DFT results

Within TASK, V_Si near the SiO₂/4H-SiC(11̄00) interface (at a depth of 2.1 Å in the 4H-SiC from interface 2, site bound to 4 C) (remark: one site in one model; the same calculation in HSE06 missed its lab check) is found to have an E(-2/-3) − EV in terms of the 4H-SiC valence band edge of 2.81 eV.